Computed values

[r2SCAN] S6 Sn1 Ti1 Zr1, two-dimensional (2D) nanosheet (remark: doubtful: it includes the strain energy of another functional's geometry): ΔE_f = -1.19 eV atom⁻¹
[PBEsol] Hf2 Nb1 O8 V1 (Cmm2, no. 35): ΔE_f = -3.05 eV atom⁻¹
[revTPSS] Li1 Sb2 (Pa-3, no. 205): ΔE_f = 0.05 eV atom⁻¹
[SevenNet-0 (machine-learned potential)] Pb2 Pt1 (P31m, no. 157): ΔE_f = -0.17 eV atom⁻¹
[MACE-MPA-0 (machine-learned potential)] C1 Ge1 Si4 (P3m1, no. 156): ΔE_f = 0.28 eV atom⁻¹
[PBEsol] TaMo3 (Cmmm): ΔE_f = -0.07 eV atom⁻¹
[rSCAN] L21 Cu2CoSn (remark: not the ground state; doubtful: it includes the strain energy of another functional's geometry): ΔE_f = 0.27 eV atom⁻¹
[r2SCAN] Ca2 O6 Sn1 Ti1 (R3m, no. 160) (remark: doubtful: it includes the strain energy of another functional's geometry): ΔE_f = -2.89 eV atom⁻¹
[PBEsol] As1 Hg2 I1 (R-3m, no. 166): ΔE_f = -0.05 eV atom⁻¹
[PBE+D4] Bi1 Sb3 Se1 Te5 (R3m, no. 160) (remark: doubtful: it includes the strain energy of another functional's geometry): ΔE_f = -0.18 eV atom⁻¹
[SevenNet-0 (machine-learned potential)] Ag1 F4 Sb1 (R-3m, no. 166): ΔE_f = -1.81 eV atom⁻¹
[PBEsol] Ba3 O9 Ti1 Zr2 (P4/mmm, no. 123): ΔE_f = -3.36 eV atom⁻¹
[PBE] Pt1 Si2 Zr1 (Pmc2_1, no. 26) (remark: doubtful: it includes the strain energy of another functional's geometry): ΔE_f = -0.58 eV atom⁻¹
[SevenNet-0 (machine-learned potential)] Ca1 O6 Pb1 Zr2 (Amm2, no. 38): ΔE_f = -2.84 eV atom⁻¹
[PET-MAD-S 1.6 (machine-learned potential)] La1 Sr1 (Pm-3m, no. 221): ΔE_f = 0.15 eV atom⁻¹
[PBE] Ba1 Ca1 O6 Zr2 (Cmmm, no. 65): ΔE_f = -3.26 eV atom⁻¹
[PBE] SnSi2Ge3 (C222) (remark: doubtful: it includes the strain energy of another functional's geometry): ΔE_f = 0.08 eV atom⁻¹
[LDA] Fe1 Mn1 Se2 (P-4m2, no. 115) (remark: doubtful): ΔE_f = -0.32 eV atom⁻¹
[optB88-vdW] ordered Ga0.5Al0.5N (Cm, no. 8), Cm order with 44% unlike pairs (remark: doubtful: it includes the strain energy of another functional's geometry): ΔE_f = -1.13 eV atom⁻¹
[PBEsol] Co1 Cu1 Ni1 (P3m1, no. 156): ΔE_f = 0.06 eV atom⁻¹
[PET-OMat-S (machine-learned potential)] NbSiCSn (Cm): ΔE_f = 0.40 eV atom⁻¹
[PBEsol] T1-phase NaNbO3: ΔE_f = -2.60 eV atom⁻¹ [measured: NaNbO3 (Pbcm): formation enthalpy = -1315.9 kJ/mol (298 K)]
[MACE-MPA-0+D3(BJ) (machine-learned potential)] ZnSO4 (F-43m): ΔE_f = -1.53 eV atom⁻¹ [measured: ZnSO4 (Pnma): formation enthalpy = -1.7 eV/atom (298 K)]
[r2SCAN+D3(BJ)-ATM] ordered InSb0.5P0.5 (P-4m2, no. 115): ΔE_f = -0.23 eV atom⁻¹
[PBE] La3 N1 Y1 (Pm-3m, no. 221): ΔE_f = -0.49 eV atom⁻¹
[PBEsol] As1 Au2 Cl1 (R3m, no. 160): ΔE_f = 0.10 eV atom⁻¹
[PET-OMat-S+D3(BJ) (machine-learned potential)] Pb1 Te2 Zn1 (P-6m2, no. 187): ΔE_f = -0.11 eV atom⁻¹
[PBEsol] Cd1 La2 O6 Ti1 (Fm-3m, no. 225): ΔE_f = -2.72 eV atom⁻¹
[PBE] CdPbSeTe (P3m1) (remark: doubtful: it includes the strain energy of another functional's geometry): ΔE_f = -0.41 eV atom⁻¹
[SevenNet-0 (machine-learned potential)] Al2 As4 Ga1 Sc1 (P4/mmm, no. 123): ΔE_f = -0.47 eV atom⁻¹
[PBE] Ge3 Ni1 Ti1 (Cmmm, no. 65): ΔE_f = -0.16 eV atom⁻¹
[rev-vdW-DF2] ordered PbS0.25Se0.75 (Pmm2, no. 25): ΔE_f = -0.54 eV atom⁻¹